Computed values

BaMg₅Tl₂(130) slab [#71] / DFT-r2SCAN / surface energy 0.7 J/m^2
ThO₂(111) deposited on CaF₂(111) / r²SCAN+rVV10 / ideal work of separation (W_sep) 1.47 J/m^2 / minimum interfacial distance 2.42 Å / interface dipole barrier 0.116 eV
Pt(110)/AgAlS₂(101) interface / r²SCAN+rVV10 with HSE06 band edges (remark: this method failed a lab check: a barrier's change between two metals on one substrate) / Schottky barrier height for electrons 1.87 eV / Schottky barrier height for holes 1.32 eV
InSe on PtSeS / r²SCAN+rVV10 / areal binding energy 13.0 meV/Å² / vdW gap width 3.41 Å / interfacial dipole step ΔV -0.00119 eV